Simulation summary

formula & space group & method & result \\
\hline
Ta5Ru & C2/m & r2SCAN meta-GGA & average Bader charge of Ta 0.27 e; average Bader charge of Ru -1.34 e \\
FeRh5Ga2 & I4/mmm & r2SCAN meta-GGA & average Bader charge of Fe 0.80 e; average Bader charge of Rh -0.41 e; average Bader charge of Ga 0.62 e \\
Rb3MoF7 & Cm & r2SCAN+U & average Bader charge of Rb 0.92 e; average Bader charge of Mo 2.60 e; average Bader charge of F -0.76 e \\
CdZnAsI & R3m & r2SCAN+rVV10 & average Bader charge of Cd 0.60 e; average Bader charge of Zn 0.55 e; average Bader charge of As -0.71 e; average Bader charge of I -0.44 e \\